Cu5PdAu6In4 (space group Fmmm) | DFT (PBEsol) (remark: doubtful) | density of states within about 0.4 eV of the Fermi level: 0.344 states/eV per atom | energy of mixing from Pd3Au3In2 and Cu3Au3In2 in the Pmmm structure: 4.096 meV/atom
Mg$_{12}$Zn$_{2}$InGa$_{3}$ (space group P$\bar{6}$, hexagonal) | DFT-LDA | density of states within about 0.4 eV of the Fermi level: 0.376 states/eV per atom | energy of mixing from Mg6ZnGa2 and Mg6ZnIn2 in the P-62m structure: 1.241 meV/atom
Nb$_{3}$Ru$_{4}$In (space group R$\bar{3}$m, rhombohedral), Co atom occupying a Ru lattice site (next to 1 In, 7 Nb and 6 Ru), substituted fraction x = 1/16 | r2SCAN meta-GGA | density of states within about 0.4 eV of the Fermi level: 0.703 states/eV per atom
In$_{8}$N$_{3}$As$_{5}$ (space group I$\bar{4}$m2, tetragonal), Se atom occupying an As lattice site (site 1 of 2), substituted fraction x = 1/10 | DFT (PBEsol) | density of states within about 0.4 eV of the Fermi level: 0.146 states/eV per atom
TiCo$_{2}$NiSi$_{5}$ (space group P3m1, trigonal), Nb atom occupying a Ti lattice site, substituted fraction x = 1/4 | HSE06 hybrid DFT | density of states within about 0.4 eV of the Fermi level: 0.276 states/eV per atom
BaSb2P (space group C2/m), neutral Sb-on-P antisite, 32-atom cell | DFT (PBEsol) | density of states within about 0.4 eV of the Fermi level: 0.168 states/eV per atom
Ir$_{4}$InSe$_{8}$ (space group I$\bar{4}$m2, tetragonal), Ru atom occupying an Ir lattice site, substituted fraction x = 1/8 | HSE06 hybrid DFT | density of states within about 0.4 eV of the Fermi level: 0.167 states/eV per atom
CaYSe$_{2}$ (space group P4/mmm, tetragonal) | HSE12s | density of states within about 0.4 eV of the Fermi level: 0.264 states/eV per atom
BaZnSn (space group Cmc21) | DFT (PBEsol) | density of states within about 0.4 eV of the Fermi level: 0.402 states/eV per atom
MgPt$_{9}$Al$_{2}$ (space group P4/mmm, tetragonal), neutral Pt vacancy (site 1 of 4), supercell of 48 atoms | rev-vdW-DF2 | density of states within about 0.4 eV of the Fermi level: 0.661 states/eV per atom
Ti$_{5}$Cu$_{2}$Al$_{3}$ (space group P$\bar{1}$, triclinic) | rev-vdW-DF2 | density of states within about 0.4 eV of the Fermi level: 0.921 states/eV per atom
YZrIr (space group P31m) | DFT (PBEsol) | density of states within about 0.4 eV of the Fermi level: 0.924 states/eV per atom